{"compound": "tetragonal barium ditelluride", "space_group": "I4/mmm, no. 139", "method": "PBEsol", "density [g cm⁻³]": 5.69, "E_compound − E_competing phases [meV/atom]": 126}
{"compound": "tetragonal Ba2Al6SnTe12", "space_group": "P4/n, no. 85", "method": "r2SCAN", "density [g cm⁻³]": 4.69, "E_compound − E_competing phases [meV/atom]": 18, "cohesive energy Ec [eV per atom]": 3.54}
{"compound": "hexagonal KAu2In3", "space_group": "P6/mmm, no. 191", "method": "PBEsol", "density [g cm⁻³]": 8.63, "E_compound − E_competing phases [meV/atom]": 78, "N(EF) [per eV per atom]": 0.44}
{"compound": "hexagonal Ga3O3(BO3)", "space_group": "P6_3/m, no. 176", "method": "r2SCAN", "density [g cm⁻³]": 5.18, "E_compound − E_competing phases [meV/atom]": 35, "cohesive energy Ec [eV per atom]": 5.31}
{"compound": "Cs4MgZn5Te8", "space_group": "P-42m", "method": "r2SCAN", "density [g cm⁻³]": 5.03, "E_compound − E_competing phases [meV/atom]": 26, "cohesive energy Ec [eV per atom]": 2.57}
{"compound": "Ti2NbC2N", "space_group": "Immm", "method": "r2SCAN", "density [g cm⁻³]": 6.08, "E_compound − E_competing phases [meV/atom]": 30, "cohesive energy Ec [eV per atom]": 7.15, "N(EF) [per eV per atom]": 0.29}
{"compound": "rhombohedral Mg2Mn3Mo5N10", "space_group": "R3m, no. 160", "method": "r2SCAN", "density [g cm⁻³]": 7.01, "E_compound − E_competing phases [meV/atom]": 11, "cohesive energy Ec [eV per atom]": 5.26}
{"compound": "orthorhombic Pt2TiO6", "space_group": "Pmn2_1, no. 31", "method": "r2SCAN+U", "density [g cm⁻³]": 9.24, "E_compound − E_competing phases [meV/atom]": 15}
{"compound": "orthorhombic Li2GeSe3", "space_group": "Imm2, no. 44", "method": "r2SCAN+rVV10", "density [g cm⁻³]": 3.87, "E_compound − E_competing phases [meV/atom]": 13, "cohesive energy Ec [eV per atom]": 3.44}
{"compound": "rhombohedral Y3Mg", "space_group": "R-3m, no. 166", "method": "r2SCAN", "density [g cm⁻³]": 3.79, "cohesive energy Ec [eV per atom]": 3.47, "N(EF) [per eV per atom]": 0.695}
{"compound": "trigonal KTaMoO6", "space_group": "P3, no. 143", "method": "r2SCAN", "density [g cm⁻³]": 4.88, "E_compound − E_competing phases [meV/atom]": 70, "cohesive energy Ec [eV per atom]": 6.01}
{"compound": "tetragonal ZrWGe", "space_group": "P4/nmm, no. 129", "method": "r2SCAN", "density [g cm⁻³]": 10.86, "cohesive energy Ec [eV per atom]": 6.31, "N(EF) [per eV per atom]": 0.603}
{"compound": "monoclinic Y3CH", "space_group": "C2/m, no. 12", "method": "r2SCAN", "density [g cm⁻³]": 4.65, "E_compound − E_competing phases [meV/atom]": 116, "cohesive energy Ec [eV per atom]": 4.84, "N(EF) [per eV per atom]": 0.59}
{"compound": "orthorhombic Ge3SiO8", "space_group": "Immm, no. 71", "method": "r2SCAN", "density [g cm⁻³]": 5.78, "E_compound − E_competing phases [meV/atom]": 55, "cohesive energy Ec [eV per atom]": 5.28}
{"compound": "Mn3Co3Ge2Si", "space_group": "P-62m", "method": "r2SCAN", "density [g cm⁻³]": 7.45, "E_compound − E_competing phases [meV/atom]": -6, "cohesive energy Ec [eV per atom]": 4.37, "N(EF) [per eV per atom]": 0.24}
{"compound": "tetragonal CsCu3SeS2", "space_group": "P4_2/mmc, no. 131", "method": "r2SCAN", "density [g cm⁻³]": 5.34, "E_compound − E_competing phases [meV/atom]": -1, "cohesive energy Ec [eV per atom]": 3.56, "N(EF) [per eV per atom]": 0.63}